Relaxed structures from a DFT study of interstitial H in amorphous SnO2

They can include metastable forms and reference structures, such as a clean host or a free molecule. Learned potentials proposed many of the starting structures, and made any amorphous part.

A periodic cell (1 H, 104 O and 52 Sn atoms, charge +1), relaxed in r2SCAN:
157
Lattice="12.6216 0 0 0 12.6216 0 0 0 12.6216" pbc="T T T"
O 4.008 4.569 0.099
O 3.518 1.886 0.153
O 11.322 3.759 0.214
Sn 11.753 5.761 0.522
O 8.723 11.6 0.508
O 12.37 7.692 0.625
O 1.298 5.419 0.723
O 7.086 7.248 0.719
O 9.435 8.378 0.751
Sn 5.227 6.378 0.989
O 3.026 11.607 1.178
Sn 12.143 2.283 1.312
O 5.483 2.546 1.273
O 11.119 10.542 1.333
Sn 4.819 10.517 1.429
O 10.965 0.779 1.472
O 7.771 1.146 1.466
O 4.53 8.202 1.637
O 6.761 10.111 1.621
O 1.386 2.631 1.674
Sn 0.161 9.467 1.683
O 9.038 3.84 1.869
O 5.519 12.379 1.942
Sn 4.064 1.297 1.977
Sn 7.208 3.106 1.985
Sn 2.189 4.359 2.178
O 6.143 5.103 2.234
Sn 7.939 8.51 2.157
O 0.492 11.444 2.436
Sn 7.633 11.859 2.362
O 11.225 5.799 2.487
O 2.012 9.37 2.49
O 3.632 5.939 2.57
O 9.037 10.001 2.917
Sn 11.173 12.062 2.869
O 3.644 3.236 3.006
Sn 3.234 7.927 3.144
O 11.879 8.362 3.087
O 11.566 3.139 3.159
Sn 2.309 11.372 3.25
O 4.225 10.293 3.418
O 3.009 0.587 3.47
Sn 10.017 4.495 3.53
O 1.068 5.039 3.637
O 9.11 7.45 3.626
O 6.568 8.136 3.6
O 9.218 12.488 3.558
Sn 4.977 4.524 3.798
O 6.505 3.121 3.951
Sn 12.472 6.596 4.024
Sn 10.324 9.054 4.206
O 1.642 7.528 4.377
O 6.919 11.221 4.361
O 11.921 0.605 4.467
H 0.914 3.998 4.512
O 11.454 10.721 4.45
O 8.344 5.004 4.601
O 9.639 2.9 4.848
Sn 5.661 9.601 4.803
Sn 7.658 6.873 4.942
O 4.086 8.146 4.923
Sn 11.616 2.46 5.083
O 11.245 5.286 5.14
O 5.928 5.841 5.078
O 1.621 11.596 5.201
O 0.898 3.245 5.27
O 3.675 4.813 5.388
Sn 8.505 12.12 5.436
O 11.572 7.843 5.494
O 9.188 9.959 5.647
O 7.537 1.231 5.734
Sn 7.759 3.18 5.741
O 4.579 0.024 5.807
Sn 12.191 11.818 6.008
O 6.852 8.371 6.111
Sn 2.484 7.595 6.249
Sn 2.697 0.33 6.357
O 8.992 7.098 6.511
O 10.232 12.452 6.543
Sn 2.197 4.096 6.642
O 1.391 5.977 6.654
O 0.672 0.78 6.791
Sn 5.045 5.464 6.841
Sn 10.899 6.523 6.843
O 5.166 10.075 6.754
O 6.005 3.61 6.897
O 3.157 2.233 7.004
O 2.018 9.261 7.019
O 11.249 2.65 7.051
Sn 8.944 9.024 7.341
O 7.654 11.745 7.285
Sn 5.639 12.01 7.313
O 4.133 7.236 7.412
O 8.525 4.378 7.507
O 12.45 10.805 7.788
Sn 5.752 8.38 7.888
O 6.454 6.35 7.974
O 2.912 11.89 8.02
O 3.721 4.558 8.061
O 10.614 8.181 8.134
O 1.077 3.603 8.204
Sn 0.012 1.903 8.32
O 11.258 5.286 8.324
O 8.81 1.845 8.424
Sn 4.709 2.85 8.412
O 9.71 10.568 8.537
Sn 9.316 12.587 8.482
O 5.47 1.035 8.565
Sn 9.993 3.427 8.557
O 7.457 9.228 8.568
Sn 1.727 10.391 8.59
O 11.248 0.539 9.101
Sn 7.446 5.083 9.217
O 5.523 11.255 9.199
Sn 11.323 9.734 9.306
O 0.467 8.79 9.464
Sn 0.273 4.805 9.647
O 11.634 3.158 9.746
O 1.111 1.193 9.783
O 5.911 3.958 9.848
O 1.919 5.952 9.769
O 5.521 8.7 9.878
O 2.892 9.755 10.121
O 9.015 4.207 10.181
O 7.776 6.72 10.248
Sn 7.025 10.372 10.246
O 8.213 12.131 10.177
O 3.974 2.39 10.322
Sn 5.094 0.199 10.435
O 0.915 11.299 10.378
Sn 12.208 0.102 10.804
Sn 3.971 8.353 11.027
O 10.85 11.287 10.971
O 3.23 12.582 11.042
O 10.96 8.74 11.099
O 1.498 3.755 11.156
O 12.269 6.089 11.16
O 6.326 1.522 11.323
Sn 2.184 1.876 11.326
Sn 0.346 8.068 11.34
O 8.322 9.326 11.305
Sn 2.517 5.484 11.626
O 4.716 6.651 11.68
O 6.219 11.604 11.715
O 9.412 1.844 11.77
O 2.277 7.54 11.827
Sn 2.414 10.95 11.828
Sn 5.322 3.174 11.884
Sn 8.556 7.311 11.891
Sn 7.966 0.511 12.045
Sn 9.262 3.772 12.198
O 0.443 1.102 12.302
O 4.167 9.906 12.26
Sn 9.938 10.14 12.389
O 9.745 5.765 12.459
O 0.915 9.801 12.461
O 7.216 3.884 12.561

A periodic cell (1 H, 104 O and 52 Sn atoms, charge +1), relaxed in HSE06:
157
Lattice="12.6216 0 0 0 12.6216 0 0 0 12.6216" pbc="T T T"
O 3.421 1.953 0.167
O 11.278 3.767 0.229
Sn 11.713 5.768 0.521
O 8.727 11.608 0.499
O 12.421 7.666 0.644
O 1.257 5.349 0.721
O 9.443 8.406 0.737
O 7.164 7.234 0.846
Sn 5.249 6.447 1.023
O 5.455 2.563 1.197
O 3.024 11.568 1.178
Sn 12.109 2.288 1.3
O 11.162 10.553 1.303
O 10.983 0.766 1.506
O 7.737 1.15 1.455
Sn 4.823 10.505 1.469
O 1.317 2.631 1.749
O 4.526 8.237 1.707
Sn 0.179 9.467 1.694
O 6.778 10.132 1.655
Sn 4.057 1.298 1.918
Sn 7.17 3.112 1.943
O 8.99 3.855 1.875
O 5.51 12.386 1.899
Sn 2.131 4.35 2.217
O 6.082 5.095 2.209
Sn 7.987 8.548 2.191
Sn 7.626 11.889 2.353
O 11.196 5.8 2.485
O 3.587 5.951 2.539
O 2.007 9.374 2.548
O 0.497 11.424 2.475
O 3.64 3.26 2.948
O 9.105 10.011 2.924
Sn 11.183 12.046 2.886
O 11.878 8.369 3.092
O 11.518 3.139 3.166
Sn 3.194 7.903 3.16
Sn 2.322 11.39 3.264
O 3.027 0.597 3.41
O 4.239 10.356 3.446
Sn 9.988 4.495 3.524
O 1.027 5.058 3.649
O 6.593 8.172 3.611
O 9.219 12.478 3.551
O 9.112 7.476 3.66
Sn 4.957 4.517 3.783
O 6.492 3.135 3.911
Sn 12.441 6.605 4.02
Sn 10.34 9.06 4.232
O 1.62 7.509 4.4
O 6.936 11.227 4.351
O 11.898 0.6 4.495
O 11.462 10.726 4.481
H 0.873 3.992 4.554
O 8.327 5.017 4.604
Sn 5.659 9.609 4.794
O 9.623 2.93 4.865
Sn 7.644 6.884 4.94
O 4.057 8.177 4.91
Sn 11.587 2.455 5.075
O 11.211 5.314 5.129
O 5.91 5.845 5.05
O 1.638 11.628 5.213
O 0.861 3.258 5.292
O 3.685 4.765 5.38
Sn 8.51 12.126 5.427
O 11.561 7.842 5.5
O 7.549 1.239 5.704
Sn 7.734 3.183 5.71
O 9.183 9.948 5.657
O 4.558 0.039 5.86
Sn 12.2 11.815 6.032
O 6.825 8.354 6.1
Sn 2.486 7.591 6.255
Sn 2.688 0.306 6.433
O 8.973 7.108 6.519
O 10.233 12.42 6.55
Sn 2.201 4.084 6.652
O 1.438 5.962 6.662
O 5.2 10.092 6.737
O 0.669 0.76 6.821
Sn 5.052 5.456 6.819
Sn 10.864 6.52 6.825
O 5.997 3.603 6.862
O 3.141 2.223 7.03
O 11.232 2.624 7.043
O 2.033 9.23 7.071
O 7.672 11.764 7.271
Sn 5.674 12.018 7.305
O 4.156 7.227 7.364
Sn 8.965 9.025 7.351
O 8.501 4.357 7.511
O 12.466 10.789 7.818
Sn 5.755 8.381 7.861
O 3.737 4.55 8.039
O 6.441 6.338 7.976
O 10.624 8.171 8.128
O 2.888 11.856 8.069
O 1.042 3.593 8.181
Sn 12.614 1.897 8.321
O 11.231 5.287 8.293
O 8.817 1.806 8.422
Sn 4.712 2.851 8.398
Sn 9.958 3.397 8.537
O 7.463 9.231 8.544
O 9.734 10.549 8.545
Sn 9.341 12.564 8.48
O 5.458 1.041 8.557
Sn 1.732 10.352 8.637
O 11.254 0.53 9.114
Sn 7.455 5.104 9.215
O 5.562 11.282 9.183
Sn 11.332 9.699 9.323
O 0.483 8.783 9.499
Sn 0.208 4.801 9.597
O 11.599 3.16 9.71
O 1.86 5.889 9.743
O 1.108 1.167 9.761
O 5.929 3.958 9.815
O 5.493 8.748 9.811
O 9 4.187 10.165
O 7.843 6.719 10.246
O 2.894 9.711 10.176
Sn 7.05 10.377 10.219
O 8.245 12.12 10.166
O 3.969 2.408 10.31
Sn 5.114 0.204 10.42
O 0.959 11.289 10.438
Sn 12.23 0.074 10.796
O 10.874 11.271 10.964
O 1.41 3.689 11.121
Sn 4.043 8.342 11.063
O 11.015 8.75 11.122
O 3.275 12.583 11.077
O 12.303 6.079 11.182
O 6.311 1.534 11.318
Sn 2.177 1.851 11.293
O 8.324 9.326 11.299
Sn 0.398 8.054 11.368
Sn 2.377 5.387 11.602
O 5.086 6.861 11.748
O 6.261 11.625 11.672
O 9.368 1.857 11.796
Sn 5.329 3.227 11.815
O 2.365 7.436 11.788
Sn 2.466 10.931 11.846
Sn 8.507 7.321 11.931
Sn 7.949 0.504 12.03
Sn 9.238 3.784 12.184
O 0.412 1.121 12.273
O 4.224 9.911 12.277
O 9.73 5.775 12.44
Sn 9.95 10.146 12.383
O 7.209 3.904 12.538
O 4.042 4.682 12.504
O 1.015 9.727 12.496

A periodic cell (104 O and 52 Sn atoms), relaxed in r2SCAN:
156
Lattice="12.6216 0 0 0 12.6216 0 0 0 12.6216" pbc="T T T"
O 3.452 1.918 0.146
O 11.275 3.739 0.207
Sn 11.699 5.744 0.55
O 8.697 11.586 0.512
O 12.382 7.658 0.649
O 1.211 5.308 0.806
O 7.127 7.198 0.815
O 9.429 8.368 0.75
Sn 5.209 6.393 1.009
O 5.44 2.558 1.221
O 2.998 11.584 1.172
Sn 12.102 2.253 1.285
O 11.109 10.541 1.329
O 10.922 0.756 1.484
O 7.729 1.14 1.461
Sn 4.791 10.491 1.452
O 6.741 10.097 1.634
O 1.337 2.562 1.728
O 4.5 8.205 1.687
Sn 0.137 9.457 1.696
Sn 4.029 1.299 1.946
O 8.995 3.827 1.861
O 5.49 12.371 1.923
Sn 7.16 3.104 1.963
O 6.1 5.085 2.229
Sn 7.94 8.505 2.179
Sn 2.03 4.29 2.366
Sn 7.6 11.855 2.362
O 11.166 5.801 2.506
O 1.995 9.358 2.486
O 0.468 11.433 2.454
O 3.578 5.913 2.567
O 9.034 9.994 2.925
Sn 11.156 12.067 2.904
O 3.615 3.218 2.989
O 11.551 3.153 3.112
O 11.841 8.358 3.096
Sn 3.173 7.883 3.162
Sn 2.289 11.365 3.262
O 2.999 0.577 3.445
O 4.199 10.311 3.438
Sn 9.983 4.466 3.526
O 6.551 8.132 3.61
O 9.182 12.472 3.563
O 9.087 7.443 3.654
Sn 4.935 4.515 3.786
O 1.049 5.112 3.783
O 6.468 3.108 3.929
Sn 12.431 6.599 4.054
Sn 10.297 9.046 4.226
O 1.581 7.606 4.42
O 6.89 11.204 4.359
O 11.858 0.608 4.51
O 11.429 10.709 4.472
O 8.307 4.989 4.595
O 9.657 2.895 4.847
Sn 5.623 9.585 4.803
Sn 7.62 6.859 4.949
O 4.056 8.129 4.923
Sn 11.704 2.536 5.054
O 5.891 5.827 5.075
O 11.204 5.26 5.164
O 1.594 11.593 5.2
O 0.991 2.895 5.373
O 3.637 4.8 5.363
Sn 8.463 12.107 5.442
O 11.52 7.829 5.512
O 7.516 1.229 5.709
Sn 7.748 3.172 5.72
O 9.148 9.934 5.661
O 4.535 0.001 5.803
Sn 12.14 11.804 6.036
O 6.817 8.355 6.114
Sn 2.444 7.575 6.267
Sn 2.652 0.319 6.372
Sn 2.097 4.054 6.529
O 8.945 7.071 6.53
O 10.181 12.397 6.567
O 1.338 5.966 6.668
Sn 4.995 5.435 6.834
Sn 10.85 6.488 6.847
O 5.13 10.055 6.752
O 0.652 0.621 6.925
O 5.978 3.594 6.876
O 3.135 2.194 7.029
O 11.207 2.616 7.044
O 2.019 9.246 7.051
O 7.602 11.737 7.284
Sn 5.577 11.988 7.321
O 4.098 7.211 7.409
Sn 8.917 8.998 7.357
O 8.502 4.355 7.501
O 12.417 10.734 7.81
Sn 5.715 8.36 7.877
O 3.654 4.529 8.013
O 6.412 6.327 7.971
O 2.933 11.846 8.025
O 10.583 8.141 8.145
O 1.058 3.595 8.195
Sn 12.61 1.901 8.299
O 11.214 5.268 8.336
O 8.757 1.803 8.428
Sn 4.647 2.83 8.373
Sn 9.953 3.372 8.547
Sn 9.282 12.549 8.488
O 5.456 1.032 8.556
O 7.42 9.216 8.565
Sn 1.714 10.372 8.613
O 9.683 10.526 8.56
O 11.207 0.526 9.1
Sn 7.425 5.078 9.207
O 5.492 11.255 9.213
Sn 11.306 9.682 9.317
O 0.455 8.737 9.485
Sn 0.224 4.786 9.611
O 11.596 3.136 9.739
O 1.077 1.162 9.767
O 5.875 3.96 9.822
O 1.876 5.906 9.81
O 5.462 8.722 9.838
O 8.975 4.166 10.17
O 7.836 6.72 10.208
O 2.845 9.679 10.166
Sn 6.986 10.353 10.248
O 8.189 12.101 10.182
O 3.942 2.369 10.303
Sn 5.077 0.214 10.428
O 0.907 11.272 10.394
Sn 12.181 0.075 10.783
O 10.83 11.259 10.97
Sn 3.985 8.3 11.063
O 10.962 8.716 11.12
O 3.219 12.558 11.05
O 1.392 3.676 11.161
O 12.289 6.049 11.202
O 6.305 1.535 11.313
Sn 2.154 1.828 11.305
O 8.278 9.309 11.323
Sn 0.362 8.032 11.363
Sn 2.343 5.376 11.69
O 5.048 6.81 11.715
O 6.202 11.618 11.714
O 9.375 1.821 11.774
Sn 5.306 3.214 11.826
Sn 2.414 10.915 11.838
Sn 8.5 7.294 11.914
O 2.323 7.437 11.892
Sn 7.926 0.49 12.044
Sn 9.231 3.754 12.186
O 0.405 1.066 12.294
O 4.175 9.889 12.265
O 9.716 5.75 12.447
Sn 9.919 10.123 12.394
O 7.193 3.899 12.54
O 0.929 9.748 12.473
O 4.029 4.662 12.574

A periodic cell (1 H, 104 O and 52 Sn atoms, charge -1), relaxed in r2SCAN:
157
Lattice="12.6216 0 0 0 12.6216 0 0 0 12.6216" pbc="T T T"
O 3.465 1.937 0.106
O 11.263 3.706 0.152
O 8.691 11.605 0.498
Sn 11.744 5.712 0.575
O 12.448 7.628 0.648
O 9.448 8.401 0.76
O 1.066 4.982 0.869
O 7.184 7.218 0.892
Sn 12.135 2.203 1.124
Sn 5.253 6.496 1.112
O 2.973 11.584 1.184
O 5.407 2.615 1.295
O 11.141 10.608 1.263
O 7.708 1.166 1.429
O 10.861 0.838 1.516
Sn 4.761 10.472 1.5
O 6.738 10.133 1.646
Sn 0.142 9.47 1.655
O 1.325 2.236 1.835
O 4.476 8.334 1.755
O 9.064 3.81 1.891
O 5.446 12.394 1.909
Sn 3.956 1.365 1.962
Sn 7.191 3.132 1.968
O 6.194 5.065 2.192
Sn 7.958 8.556 2.202
Sn 7.547 11.913 2.346
O 2.001 9.345 2.442
O 11.18 5.886 2.508
O 0.468 11.437 2.451
O 3.854 6.033 2.603
Sn 1.504 3.868 2.926
O 9.063 10.049 2.903
Sn 11.145 12.087 2.863
O 3.47 3.264 2.983
O 11.804 8.439 3.045
O 11.866 3.337 3.054
Sn 3.073 7.812 3.184
Sn 2.284 11.359 3.269
O 1.361 5.74 3.427
O 2.998 0.575 3.492
Sn 10.06 4.566 3.524
O 4.182 10.4 3.505
O 9.169 12.509 3.524
O 9.085 7.472 3.643
O 6.579 8.174 3.643
Sn 4.916 4.53 3.679
O 6.474 3.124 3.924
Sn 12.436 6.783 4.1
Sn 10.274 9.111 4.221
O 6.885 11.235 4.349
O 11.916 0.653 4.441
O 11.397 10.785 4.454
O 8.378 4.994 4.611
O 1.498 7.93 4.566
O 9.778 2.926 4.71
Sn 5.614 9.59 4.795
O 4.066 8.119 4.901
Sn 11.754 2.549 5.008
O 1.09 3.228 4.988
O 5.963 5.822 5.043
Sn 7.682 6.866 4.986
O 11.323 5.358 5.14
O 1.592 11.555 5.22
O 3.768 4.682 5.333
Sn 8.486 12.116 5.407
O 11.411 7.997 5.475
O 7.629 1.283 5.68
Sn 7.776 3.221 5.679
O 9.114 9.991 5.658
O 4.568 12.61 5.82
Sn 12.156 11.839 6.012
O 6.878 8.361 6.154
Sn 2.519 7.63 6.285
Sn 2.686 0.274 6.364
Sn 2.247 4.01 6.533
O 1.624 5.899 6.489
O 9.051 7.072 6.536
O 10.208 12.448 6.521
O 0.675 0.782 6.749
Sn 5.068 5.421 6.786
O 5.159 10.041 6.75
O 6.016 3.572 6.865
O 3.152 2.171 7.003
O 11.265 2.649 6.967
Sn 11.041 6.624 6.987
O 2.24 9.265 7.184
Sn 8.885 8.998 7.335
O 7.616 11.78 7.255
Sn 5.604 11.962 7.333
O 4.172 7.179 7.393
O 8.483 4.317 7.477
H 0.042 6.911 7.484
O 12.455 10.763 7.78
Sn 5.735 8.345 7.901
O 3.731 4.51 8.004
O 6.466 6.315 7.968
O 1.012 3.635 8.071
O 2.897 11.886 8.061
Sn 0.002 1.905 8.264
O 10.443 8.175 8.304
O 8.808 1.814 8.435
Sn 4.741 2.83 8.372
O 11.069 5.184 8.441
O 5.52 1.022 8.539
Sn 9.975 3.399 8.529
O 9.697 10.574 8.494
Sn 9.281 12.558 8.454
O 7.411 9.262 8.578
Sn 1.712 10.379 8.664
O 11.247 0.491 9.004
Sn 7.45 5.071 9.216
O 5.464 11.25 9.223
Sn 11.27 9.708 9.338
O 0.425 8.761 9.483
Sn 0.185 4.772 9.594
O 1.115 1.118 9.684
O 11.633 3.049 9.721
O 5.907 3.938 9.827
O 5.433 8.714 9.848
O 1.843 5.844 9.892
O 8.975 4.136 10.175
O 2.809 9.623 10.222
O 8.174 12.109 10.152
O 3.974 2.305 10.251
O 7.819 6.697 10.264
Sn 6.965 10.351 10.269
Sn 5.087 0.236 10.421
O 0.918 11.272 10.41
Sn 12.182 0.069 10.703
O 10.807 11.282 10.925
O 3.229 12.531 11.046
O 1.372 3.582 11.104
Sn 3.986 8.266 11.121
Sn 2.197 1.779 11.228
O 12.26 6.032 11.206
O 10.984 8.747 11.157
O 6.295 1.554 11.336
Sn 0.38 7.999 11.35
O 8.278 9.308 11.323
O 6.212 11.645 11.704
O 9.398 1.805 11.754
Sn 2.236 5.263 11.826
O 5.192 6.929 11.828
Sn 5.292 3.225 11.87
O 2.333 7.356 11.948
Sn 2.434 10.899 11.863
Sn 7.931 0.5 12.018
Sn 8.517 7.29 11.951
O 0.407 1.032 12.22
Sn 9.24 3.743 12.184
O 4.206 9.914 12.262
O 0.94 9.729 12.448
Sn 9.91 10.141 12.384
O 4.066 4.716 12.458
O 9.729 5.741 12.474
O 7.221 3.853 12.554

A periodic cell (1 H, 104 O and 52 Sn atoms, charge -1), relaxed in HSE06:
157
Lattice="12.6216 0 0 0 12.6216 0 0 0 12.6216" pbc="T T T"
O 3.453 1.909 0.106
O 11.233 3.714 0.169
Sn 11.746 5.722 0.547
O 8.691 11.612 0.491
O 12.426 7.647 0.633
O 1.041 5.04 0.782
O 9.426 8.425 0.753
O 7.181 7.249 0.917
Sn 12.123 2.216 1.106
Sn 5.258 6.544 1.151
O 2.973 11.548 1.176
O 5.4 2.626 1.279
O 11.152 10.611 1.258
O 7.689 1.165 1.436
Sn 4.768 10.493 1.499
O 10.89 0.842 1.55
Sn 0.149 9.477 1.65
O 6.745 10.157 1.672
O 1.3 2.278 1.813
O 4.483 8.373 1.767
Sn 3.977 1.37 1.942
O 9.036 3.819 1.906
O 5.445 12.404 1.9
Sn 7.176 3.14 1.958
O 6.154 5.069 2.176
Sn 7.966 8.581 2.218
Sn 7.553 11.929 2.347
O 11.164 5.87 2.484
O 1.985 9.363 2.49
O 0.468 11.434 2.465
O 3.861 6.086 2.633
O 9.09 10.047 2.909
Sn 11.158 12.082 2.875
O 3.47 3.266 2.992
Sn 1.489 3.786 3.034
O 11.82 8.44 3.038
O 11.85 3.314 3.093
Sn 3.106 7.871 3.2
Sn 2.289 11.375 3.262
O 2.998 0.585 3.436
O 1.3 5.656 3.399
Sn 10.056 4.561 3.522
O 4.193 10.419 3.502
O 9.176 12.492 3.524
Sn 4.901 4.542 3.677
O 9.072 7.492 3.651
O 6.586 8.202 3.656
O 6.47 3.154 3.908
Sn 12.426 6.758 4.057
Sn 10.291 9.109 4.222
O 6.898 11.248 4.351
O 11.901 0.646 4.468
O 1.53 7.832 4.544
O 11.407 10.786 4.466
O 8.378 5.004 4.616
O 9.766 2.948 4.729
Sn 5.626 9.612 4.797
O 4.066 8.174 4.915
Sn 11.722 2.534 5.024
O 1.08 3.191 5.037
O 5.96 5.831 5.042
Sn 7.683 6.872 4.987
O 11.309 5.367 5.117
O 1.606 11.591 5.213
O 3.783 4.649 5.346
O 11.421 7.978 5.441
Sn 8.496 12.128 5.407
O 7.652 1.299 5.654
Sn 7.768 3.232 5.666
O 9.126 9.989 5.659
O 4.55 12.602 5.865
Sn 12.16 11.836 6.024
O 6.888 8.354 6.159
Sn 2.532 7.612 6.281
Sn 2.678 0.256 6.42
O 1.677 5.881 6.519
O 9.059 7.081 6.526
O 10.211 12.432 6.528
Sn 2.263 3.996 6.567
O 0.673 0.758 6.786
Sn 5.081 5.408 6.784
O 5.197 10.043 6.752
O 6.018 3.564 6.857
O 3.152 2.157 7.033
O 11.265 2.635 6.974
Sn 11.041 6.623 6.958
O 2.179 9.217 7.19
O 7.626 11.804 7.248
Sn 8.893 9 7.326
Sn 5.627 11.96 7.338
H 0.042 6.875 7.433
O 4.201 7.177 7.361
O 8.466 4.299 7.486
O 12.451 10.76 7.788
Sn 5.753 8.334 7.896
O 3.759 4.495 8.007
O 6.466 6.3 7.977
O 0.997 3.628 8.069
O 2.875 11.84 8.078
Sn 12.62 1.904 8.277
O 10.458 8.188 8.272
O 8.836 1.803 8.441
Sn 4.758 2.822 8.38
O 11.06 5.178 8.41
O 5.506 1.01 8.546
Sn 9.969 3.401 8.521
O 9.696 10.573 8.501
Sn 9.303 12.555 8.459
O 7.424 9.252 8.574
Sn 1.698 10.345 8.672
O 11.256 0.493 9.023
Sn 7.454 5.067 9.222
O 5.493 11.253 9.22
Sn 11.259 9.701 9.34
O 0.415 8.779 9.502
Sn 0.154 4.776 9.582
O 1.116 1.117 9.689
O 11.621 3.061 9.704
O 5.929 3.916 9.816
O 5.433 8.7 9.833
O 1.804 5.822 9.872
O 8.977 4.138 10.169
O 2.824 9.627 10.219
O 8.193 12.113 10.152
O 3.984 2.3 10.253
O 7.794 6.666 10.31
Sn 6.994 10.364 10.254
Sn 5.089 0.227 10.424
O 0.941 11.27 10.425
Sn 12.207 0.052 10.7
O 10.826 11.282 10.929
O 1.372 3.568 11.08
Sn 3.997 8.277 11.119
O 3.243 12.528 11.05
Sn 2.201 1.784 11.222
O 12.208 6.064 11.165
O 10.982 8.767 11.153
O 6.28 1.543 11.349
O 8.28 9.312 11.318
Sn 0.376 7.999 11.351
O 6.232 11.645 11.682
O 9.363 1.825 11.782
Sn 2.225 5.256 11.787
Sn 5.289 3.225 11.852
O 5.16 6.939 11.878
O 2.332 7.355 11.875
Sn 2.453 10.89 11.856
Sn 7.924 0.503 12.019
Sn 8.502 7.3 11.97
O 0.387 1.055 12.203
Sn 9.223 3.76 12.182
O 4.223 9.914 12.262
O 4.046 4.693 12.378
Sn 9.916 10.15 12.381
O 9.713 5.749 12.475
O 0.974 9.716 12.459
O 7.213 3.848 12.553

A periodic cell (1 H, 104 O and 52 Sn atoms, charge +1), relaxed in r2SCAN:
157
Lattice="12.6216 0 0 0 12.6216 0 0 0 12.6216" pbc="T T T"
O 11.321 3.757 0.231
O 2.901 2.219 0.509
Sn 11.742 5.758 0.543
O 8.747 11.615 0.527
O 1.283 5.144 0.663
O 12.524 7.625 0.686
O 9.48 8.384 0.761
O 7.203 7.19 0.878
O 5.398 2.474 0.981
Sn 5.268 6.441 1.016
O 3.057 11.676 1.221
Sn 12.006 2.243 1.328
O 11.179 10.536 1.334
O 7.739 1.169 1.44
O 10.915 0.687 1.486
Sn 4.841 10.499 1.509
O 4.552 8.255 1.717
Sn 0.205 9.464 1.72
O 6.803 10.124 1.657
O 8.947 3.831 1.835
Sn 4.012 1.252 1.875
Sn 7.089 3.096 1.886
O 5.532 12.39 1.934
Sn 2.209 4.307 2.201
O 6.089 5.027 2.181
Sn 8.01 8.536 2.21
O 1.154 2.483 2.317
Sn 7.637 11.895 2.364
O 11.162 5.798 2.487
O 3.649 5.948 2.509
O 2.061 9.402 2.52
O 0.511 11.45 2.486
O 3.697 3.225 2.948
O 9.127 10.012 2.949
Sn 11.18 12.035 2.933
O 11.412 3.122 3.123
O 11.891 8.351 3.096
Sn 3.209 7.895 3.175
H 1.019 2.424 3.291
Sn 2.33 11.402 3.311
O 3.04 0.616 3.469
Sn 9.926 4.493 3.502
O 1.106 5.134 3.546
O 4.245 10.366 3.48
O 6.596 8.161 3.62
O 9.208 12.501 3.58
O 9.129 7.45 3.681
Sn 4.983 4.516 3.806
O 6.469 3.077 3.882
Sn 12.477 6.557 4.016
Sn 10.365 9.038 4.251
O 1.617 7.584 4.41
O 6.934 11.217 4.37
O 11.878 0.632 4.515
O 11.487 10.71 4.511
O 8.273 5.006 4.587
Sn 5.659 9.609 4.821
O 9.604 2.92 4.88
O 4.076 8.163 4.937
Sn 7.641 6.887 4.966
Sn 11.621 2.551 5.092
O 11.226 5.237 5.134
O 5.888 5.869 5.064
O 0.943 2.953 5.237
O 1.625 11.615 5.244
O 3.643 4.814 5.34
O 11.584 7.806 5.497
Sn 8.502 12.109 5.454
Sn 7.724 3.159 5.717
O 9.2 9.938 5.675
O 4.558 0.027 5.83
O 7.496 1.209 5.753
O 6.843 8.381 6.124
Sn 12.186 11.836 6.061
Sn 2.443 7.612 6.276
Sn 2.685 0.322 6.422
Sn 2.081 4.055 6.459
O 8.978 7.081 6.545
O 1.334 5.974 6.603
O 10.225 12.421 6.578
O 5.962 3.623 6.823
Sn 4.989 5.482 6.827
Sn 10.888 6.493 6.824
O 5.171 10.101 6.766
O 0.682 0.685 6.929
O 3.128 2.23 7.002
O 11.214 2.611 7.075
O 2.046 9.28 7.084
O 7.668 11.734 7.305
Sn 5.664 12.04 7.308
O 4.107 7.249 7.414
Sn 8.967 9.012 7.376
O 8.515 4.359 7.496
O 6.428 6.368 7.948
Sn 5.738 8.403 7.879
O 12.461 10.795 7.864
O 3.65 4.557 8.001
O 1.039 3.631 8.122
O 10.652 8.163 8.136
O 2.939 11.901 8.103
Sn 0.017 1.921 8.341
Sn 4.648 2.869 8.332
O 11.209 5.288 8.326
O 8.777 1.803 8.449
O 5.442 1.084 8.541
Sn 9.345 12.562 8.502
Sn 9.961 3.376 8.561
O 7.463 9.228 8.574
O 9.73 10.539 8.578
Sn 1.748 10.405 8.662
O 11.251 0.558 9.147
Sn 7.496 5.155 9.162
O 5.565 11.324 9.211
Sn 11.344 9.696 9.341
O 0.521 8.815 9.53
Sn 0.237 4.842 9.557
O 11.622 3.18 9.74
O 5.919 4.038 9.732
O 1.851 6.024 9.725
O 1.119 1.203 9.821
O 5.489 8.793 9.833
O 8.986 4.186 10.172
O 7.889 6.769 10.205
O 2.911 9.774 10.213
Sn 7.045 10.385 10.246
O 8.272 12.108 10.195
Sn 5.153 0.27 10.429
O 4.02 2.423 10.385
O 0.987 11.376 10.499
Sn 12.203 0.135 10.855
O 1.475 3.736 10.981
O 10.892 11.276 10.996
Sn 4.049 8.38 11.099
O 6.441 1.607 11.202
O 12.334 6.075 11.203
O 11.03 8.732 11.151
O 3.351 0.087 11.275
Sn 2.199 1.909 11.335
O 8.319 9.334 11.342
Sn 0.432 8.05 11.386
Sn 2.424 5.403 11.554
Sn 5.472 3.347 11.666
O 5.188 6.941 11.743
O 6.269 11.678 11.712
O 9.444 1.854 11.812
Sn 8.527 7.318 11.934
O 2.409 7.437 11.873
Sn 2.47 10.994 11.889
Sn 7.984 0.512 12.032
Sn 9.269 3.79 12.192
O 0.366 1.234 12.341
O 4.223 9.962 12.312
O 4.122 4.729 12.435
O 9.765 5.772 12.434
Sn 9.966 10.143 12.414
O 7.231 3.985 12.504
O 1.032 9.742 12.513
